Computed values

## amorphous indium gallium zinc oxide with an atomic ratio of In:Ga:Zn = 5:1:3, O atom (bonded to 3 In and 1 Zn; 2.98 Å from the defect) at interstitial H (charge -1; as H on metal; nearest metals Zn at 1.7 Å, In at 2.0 Å, In at 3.0 Å, Zn at 3.1 Å and In at 3.5 Å)
HSE06 on r2SCAN geometries results
remark: such values missed their lab check; a learned potential made the glass; usually not the lowest form at this charge
¹⁷O quadrupolar coupling constant C_Q: -3.82 MHz

## amorphous indium gallium zinc oxide with an atomic ratio of In:Ga:Zn = 1:1:4, Zn atom (bonded to 3 O and 1 H; to 4 O without the defect; 1.77 Å from the defect) at an O vacancy holding one H (charge +1; as H on metal; the missing O was bonded to 4 Zn; nearest metals Zn at 2.0 Å, Zn at 2.0 Å, Zn at 2.0 Å, Zn at 3.0 Å and Zn at 3.4 Å)
HSE06 on r2SCAN geometries results
remark: such values missed their lab check; a learned potential made the glass
zinc-67 quadrupolar coupling C_Q: -13.2 MHz

## p(2×2)-reconstructed Si(100) slab (initially adsorbate-free, tilted dimers) with H added at a surface density of 13.5 nm⁻², recoil ejection of SiH3 from the surface, SiH3 group with 1 Si–Si back-bond and its Si at 0.90 Å below the outermost atom, launched as a whole with 3.858 eV along the outward normal, 1.18 nm² surface cell, T = 0 K, single trajectory
r2SCAN molecular dynamics results
maximum atomic displacement in the slab as the SiH3 clears the surface: 1.14 angstrom

## freestanding (001)-oriented Hf0.5Zr0.5O2 thin film 6 cation layers thick, cut from the ferroelectric orthorhombic Pca2_1 phase, polar axis c, Hf and Zr in alternate planes, 1×2 cell, with 2 × (OH⁻ added on the positive face and H⁺ added on the negative face), doped with 1 Si for Hf per 53 Å² cell, dopants in the outermost cation layer at the polarization's positive face
LDA on r2SCAN+rVV10 geometries results
remark: the same calculation in r2SCAN+rVV10 missed its lab check; the doped film is only metastable with the dopants in the middle
Si segregation energy relative to the slab centre (negative if favourable): -1.347 eV per Si

## cleavage of chlorine from surface-bound MoCl5, with MoCl4 and Cl both staying adsorbed, on Mo3Si(110) terminated by silicon
rev-vdW-DF2 results
remark: this method puts whole depositions too far uphill
reaction energy relative to isolated adsorbed species, without coadsorbate interactions: -0.43 eV

## bare Ru(0001), methoxo(methyl)bis(methylcyclopentadienyl)hafnium adsorbed on a full inhibitor layer of aniline (bound by aniline → C6H6N* + ½ H2; 1.9 per nm²), 1.57 nm² cell
optB88-vdW//r2SCAN+rVV10 results
remark: not checked against measurements
energy of molecular adsorption, with negative values meaning bound: -1.20 eV

## peroxide-type STH defect (q = +2) in a-InGaZnO (In/Ga/Zn = 4/1/1), on atoms within a few Å of an O site at the top of the valence band, originally bonded to Zn at 2.01 Å, Zn at 2.02 Å, In at 2.13 Å, In at 2.27 Å
DD-PBE0 results
remark: a learned potential made the glass; not checked against measurements, and a related check on crystals missed; a single hole may be bound too weakly; one site in one model
effective U of the defect: -1.06 eV

## α-quartz SiO2 (space group P3221), defect pair of Si-site As and the H interstitial, charge 0, C1 symmetry, local vibrational mode: the 2nd highest of 4, in a phonon gap
HSE06 at r2SCAN's lattice results
remark: its lab check passed, but had no case like this
mode frequency (harmonic): 1030 cm⁻¹

## the aqueous equilibrium [TeOF5]⁻ + HF ⇌ [TeF6(OH)]⁻
ωB97M-V/C-PCM//B3LYP-D4 with no outer waters results
remark: not checked against measurements, and ωB97M-V/SMD's mean absolute error on binding constants is 8.1 log units
log K at 25 °C: -10.8

## D8m W5Si3, monocrystalline with (001) top facet, current flow in the plane of that facet and normal to [100], zero surface specularity
r2SCAN + a Boltzmann size-effect model results
remark: not checked against measurements; its bulk resistivity comes from a calculation that missed its lab check
thin-film resistivity at 295 K and 5 nm thickness: 55.7 μΩ-cm
thin-film resistivity at 295 K and 10 nm thickness: 50.1 μΩ-cm
thin-film resistivity at 295 K and 20 nm thickness: 47.4 μΩ-cm

## oxygen vacancy in amorphous Ga–Zn–O (Ga:Zn = 1:1), 162-atom model no. 5
HSE06 (relaxed in HSE06) results
remark: a learned potential made the glass; not checked against measurements; a lower path may be missing
long-range migration barrier from the lowest-energy site, charge state +2: 1.70 eV

## gas-phase dissociative electron attachment e⁻ + ZnEt2(AsH3) → ZnEt(AsH3)⁻ (as loosely held pieces) + C2H5
r2SCAN-D4//ωB97X-D3(BJ) results
remark: not checked against measurements
minimum energy thermochemically required for the reaction at 0 K: 1.81 eV

## Al(C2H5)3 on Al-terminated Al3Ta(110)
detailed balance with unit sticking on optB88-vdW//rev-vdW-DF2 results
remark: the same calculation in rev-vdW-DF2 missed its lab check on binding energies; some starts fell apart, so it may be short-lived
log10 k_des (s⁻¹) at 200 °C: 4.9
log10 k_des (s⁻¹) at 300 °C: 7.3
log10 k_des (s⁻¹) at 400 °C: 9.0

## amorphous indium gallium zinc oxide with an atomic ratio of In:Ga:Zn = 3:1:2, In atom (neighbours O at 2.07, 2.11, 2.11 and 2.16 Å; nearest metal Zn at 3.16 Å; 2.31 Å from the defect) at an O vacancy (charge +2; the missing O was bonded to 3 In and 1 Ga; nearest metals Ga at 2.2 Å, In at 2.3 Å, In at 2.4 Å, In at 2.5 Å and Zn at 3.2 Å)
HSE06 on r2SCAN geometries results
remark: such values missed their lab check, which had only other elements; a learned potential made the glass
¹¹⁵In NQCC (C_Q): 408 MHz
EFG tensor asymmetry: 0.67

## SiHN(CH3)2 adsorbed on Co/Si-terminated CoSi(100)
RPBE//rev-vdW-DF2 results
remark: the same calculation in rev-vdW-DF2 missed its lab check
formation energy ΔEf with respect to gaseous CH4, NH3, SiH4 and H2: 1.67 eV

## Sb on N's site in free-standing monolayer h-BN
HSE06 hybrid DFT results
remark: depends on the cell's size; not checked against measurements
formation energy when neutral (from solid Sb and N2 gas): 6.30 eV

## (10-10)-oriented 180° domain wall in CdS with the wurtzite structure, IDB* zigzag inversion domain boundary, +3% biaxial strain perpendicular to the c axis
r2SCAN+rVV10 results
remark: this method missed its lab check
interfacial expansion normal to the DW: 9 pm

## adlayer of COD on Cu(111), 0.9 nm² cell, cod: 1,5-cyclooctadiene
RPBE//rev-vdW-DF2 results
remark: not checked against measurements; at best metastable in rev-vdW-DF2; a forced packing, past saturation
E_ads per adsorbate at 4.4 nm⁻² (average, negative = bound): 3.99 eV

## a-Si3N4 surface bearing 4.3 NH2 groups and 4.3 NH groups per nm², tricarbonyl(1,3-cyclohexadiene)ruthenium adsorbed on a full inhibitor layer of butanal (bound by butanal → C4H8O*; 0.9 per nm²), surface cell area 1.16 nm²
transition-state theory on optB88-vdW//r2SCAN+rVV10 results
remark: not checked against measurements; one patch of a glass that a learned potential made; the slab has a lower form; with estimated vibrations
Ea(molecular desorption, 250 °C) in the Arrhenius rate law: 0.88 eV
decadic logarithm of the molecular desorption rate constant in s⁻¹ at 150 °C: 7.6
decadic logarithm of the molecular desorption rate constant in s⁻¹ at 250 °C: 9.6
decadic logarithm of the molecular desorption rate constant in s⁻¹ at 350 °C: 10.9

## HfO2 in the polar orthorhombic Pca2_1 structure with Y replacing 6.25% and Si replacing 3.12% of the cations, charge-balanced by vacancies on 1.56% of the O sites, stress-free, one SQS (Hf29Y2SiO63), homogeneous switching, polar layers become spacers and spacers become polar
r2SCAN meta-GGA results
remark: the same calculation in r2SCAN+rVV10 missed its lab check; includes an atom's hop to another site; another path to the same state is lower; real films switch at far lower fields
homogeneous-switching coercive field from the path's steepest slope, forward: 14.2 MV/cm
homogeneous-switching coercive field from the path's steepest slope, backward: 9.3 MV/cm

## Hf0.5Zr0.5O2 (Pca2₁) doped with Ce at 6.25% of the cation sublattice, (001) film, in-plane biaxial strain -1%, a single quasi-random Hf15Zr15Ce2O64 configuration
r2SCAN meta-GGA results
remark: not checked against measurements
calculated band gap Eg (counting any defect levels): 2.38 eV

## amorphous HfO2 surface with an OH density of 6.7 nm⁻², reaction O-H* + Hf(NEtMe)4 → O-Hf(NEtMe)3* + HNEtMe (Hf(NEtMe)4 = tetrakis(ethylmethylamido)hafnium) at a full inhibitor layer of (dimethylamino)trimethylsilane (bound by SiMe3(NMe2) + H* → SiC3H9* + C2H7N; 2.5 per nm²), less one molecule per cell,, surface cell area 1.19 nm²
ωB97M-V//r2SCAN+rVV10 results
remark: not checked against measurements; crowded by its periodic images; one patch of a glass that a learned potential made; the top may be a constrained point on the way into the layer
energy barrier with respect to the adsorbed state: 0.50 eV

## gaseous MnCp(CO)2(py), py: pyridine
PBE0-D3(BJ) results
μ: 5.73 D
energy of the highest occupied molecular orbital: -5.56 eV
calculated ΔE_HOMO-LUMO: 3.91 eV
zero point energy: 510.8 kJ mol⁻¹
S°(298 K): 490 J/(mol K)
harmonic vibrational frequency of the most intense IR band: 1997 cm⁻¹

## aqueous conversion of [Pb(H2O)6]²⁺ (distorted pentagonal pyramidal, singlet) to [Pb(H2O)3]²⁺ (trigonal pyramidal, singlet), water gained or lost referenced to the liquid
PBE0-D3(BJ)/SMD//B3LYP-D4 with no outer waters results
remark: not checked against measurements
standard Gibbs free energy change at 25 °C: -2.8 kJ mol⁻¹

## amorphous Al2O3 surface with an OH density of 7.2 nm⁻², HfCl4 adsorbed on a full inhibitor layer of (dimethylamino)trimethylsilane (bound by SiMe3(NMe2) + H* → SiC3H9* + C2H7N; 2.7 per nm²), less one molecule per cell,, surface cell area 1.11 nm²
transition-state theory on HSE06-D3(BJ)//r2SCAN+rVV10 results
remark: not checked against measurements; one patch of a glass that a learned potential made; the slab has a lower form; with estimated vibrations
Ea(molecular desorption, 250 °C) in the Arrhenius rate law: 2.00 eV
decadic logarithm of the molecular desorption rate constant in s⁻¹ at 150 °C: -5.4
decadic logarithm of the molecular desorption rate constant in s⁻¹ at 250 °C: -0.9
decadic logarithm of the molecular desorption rate constant in s⁻¹ at 350 °C: 2.2

## zircon-type HfSiO4, defect pair of Si-site B and an O vacancy, ground-state configuration in each charge state
HSE06 hybrid DFT results
remark: not checked against measurements
formation energy relative to the unstrained crystal at -1.5% hydrostatic volume strain, charge +1, Fermi energy at the valence band edge: -108 meV
formation energy relative to the unstrained crystal at +1.5% hydrostatic volume strain, charge +1, Fermi energy at the valence band edge: 92 meV
change in defect formation energy at -2% biaxial strain in the (001) plane for charge state +1, with the Fermi level at the VBM: -130 meV
change in defect formation energy at -1% strain under uniaxial stress along [100] for charge state +1, most favorable orientation, Fermi level at the VBM: -76 meV
change in defect formation energy at +1% strain under uniaxial stress along [100] for charge state +1, most favorable orientation, Fermi level at the VBM: -50 meV

## amorphous TiO2 surface with an OH density of 4.1 nm⁻², reaction Hf(NO3)4 → Hf(NO3)3* + NO3*, surface cell area 1.46 nm², p = 10 Pa
transition-state theory on rev-vdW-DF2//r2SCAN+rVV10 results
remark: this method missed its lab check on sticking probabilities; a lower path may exist; one patch of a glass that a learned potential made; the product can fall back, so it assumes a further step that takes 1 s
log10(net TOF / s⁻¹) at 150 °C, without competing reactions: -1.8
log10(net TOF / s⁻¹) at 250 °C, without competing reactions: -4.4
log10(net TOF / s⁻¹) at 350 °C, without competing reactions: -6.3
log10(net TOF / s⁻¹) at 450 °C, without competing reactions: -7.7

## one Cs atom on a free-standing pristine MoSe2 monolayer with the trigonal prismatic 1H structure
rev-vdW-DF2 on r2SCAN+rVV10 geometries results
remark: not checked against measurements
ΔE‡ for passage through the sheet, relative to the landing site: 10.20 eV

## hydroxylated monoclinic ZrO2(-111) facet bearing 4.5 bridging OH groups per square nanometer, reaction O-H* + Ru(PhEt)(Et-chd) → O-Ru(PhEt)(Et-chd·H)* (Ru(PhEt)(Et-chd) = (1-ethyl-1,4-cyclohexadiene)(ethylbenzene)ruthenium), surface cell area 1.33 nm²
optB88-vdW//r2SCAN+rVV10 results
remark: r2SCAN+rVV10 missed its lab check on barriers; a lower path may exist
energy barrier with respect to the adsorbed state: 1.20 eV
ΔETS (vs. separated reactants): 0.01 eV

## Mo(N(CH3)2)2 adsorbed on Mo(110)
RPBE//rev-vdW-DF2 results
remark: the same calculation in rev-vdW-DF2 missed its lab check
E_f (vs. Mo(s), CH4(g), NH3(g), H2(g)): 4.09 eV

## aqueous cleavage of the Si-O bond of Si(OH)3-OSO2OH (a cluster model of SiO2 in sulfuric acid) by H3PO4, 3 added explicit waters, c(etchant) = 1 mol/L, along the associative path
ωB97M-V/SMD//B3LYP-D4 results
remark: this method missed its lab check; the change with temperature is unreliable
overall free-energy barrier ΔG‡ (80 °C, largest climb from the reactants or any earlier minimum): 37.1 kJ mol⁻¹
common logarithm of the transition-state theory (TST) rate per bond per second in 1 molar etchant at 80 °C: 7.4
overall free-energy barrier ΔG‡ (160 °C, largest climb from the reactants or any earlier minimum): 44.6 kJ mol⁻¹
common logarithm of the transition-state theory (TST) rate per bond per second in 1 molar etchant at 160 °C: 7.6

## bare, unpassivated (001) surface of the C54 polymorph of TiSi2, C atom (bonded to 3 C, and to Ti of the surface) of intact adsorbed Pt(MeCp)Me3, adsorbed at an areal density of 0.64/nm²
r2SCAN on r2SCAN+rVV10 geometries results
remark: the thin slab distorts; the surface is metastable, as it has a lower form; partly dissociated, with a bond stretched by over 18%; at best metastable, as a reacted form is lower
Bader charge on C in the ground state: -0.15 e
Q_Bader of C (final state, incl. core-hole charge): -1.23 e
change in adsorbate Bader electron population from the ground state to the core-hole state (overestimates electron transfer): 0.88